First-principles data

[optB86b-vdW] K2NiF4-type La2NiO4: theoretical band gap = 0.00 eV [measured: band gap = 4.0 eV (K2NiF4 type)]